Calculated properties

NbMo3 (P4_2/mmc) by HSEsol+SOC -> computed band gap 0.00 eV
Ir2CoGa (P4/mmm) by LDA (remark: not the ground state) -> computed band gap 0.00 eV